Formula, Space group, Case, Theory, Result
YVB4, Pbam, -, DFT (PBEsol), ħω_ph at 50% of cumulative ρ(77 K) 25 meV
LiOH·H2O, C2/m, positive charge carriers (holes), HSE06+SOC, thermoelectric power (TEP) at room temperature with doping of 1e+18 per cubic centimetre 756 μV K⁻¹; thermoelectric power (TEP) at room temperature with doping of 1e+19 per cubic centimetre 558 μV K⁻¹; thermoelectric power (TEP) at room temperature with doping of 1e+20 per cubic centimetre 364 μV K⁻¹; thermoelectric power (TEP) at room temperature with doping of 1e+21 per cubic centimetre 193 μV K⁻¹